Computed values

crystal	case	method	remark	result
gas-phase dissociative electron attachment e⁻ + pyrrole → C4H4N (SMILES C1=C[N]C=C1) + H⁻	-	r²SCAN-D4//ωB97X-D3(BJ)	not checked against measurements	thermochemical onset at 0 K 3.24 eV
tricarbonyl(2,3-dimethylbutadiene)ruthenium adsorbed on hydroxylated α-Al2O3(0001), with 15.3 bridging OH per nm²	molecularly adsorbed at 0.73 per nm²	r²SCAN+rVV10	-	min. nonbonded d(C···H), C in adsorbate, H in surface 2.40 Å
the aqueous cleavage of the Si-O bond of SiF3-OSi(OH)3 (a cluster model of SiO2) by HF2⁻ with NH4⁺	3 further explicit waters, etchant at 1 mol/L, its parts already together, associative path	LC-ωPBE-D3(BJ)/SMD//B3LYP-D4	this method missed its lab check	free energy of the Si–O bond-breaking transition state TS4 relative to the isolated reactants at 25 °C -15.4 kJ mol⁻¹; ΔGPC relative to isolated reactants (T = 25 °C) -20.2 kJ mol⁻¹
bare Ru(0001)	reaction [C4H9S]* + CoCp(CO)2 → C5H5* + [C4H9S]Co(CO)2 (CoCp(CO)2 = dicarbonyl(cyclopentadienyl)cobalt) at a full inhibitor layer of butanethiol (bound by BuSH → C4H9S* + ½ H2; 5.7 per nm²), 1.57 nm² cell	r²SCAN+rVV10	not checked against measurements; other bonds change too	ΔE_rxn (separated reactants → separated products) 2.57 eV